RbZnBrCl2 (space group P2_1/m, No. 11) / HSE06 / calculated least direct gap: 5.56 eV / calculated band gap with spin-orbit coupling: 5.51 eV